Computed values

At the PET-OMAD-S (machine-learned potential) level, Ru2IrAg (space group Pmmm) shows a ΔHf of 0.37 eV atom⁻¹.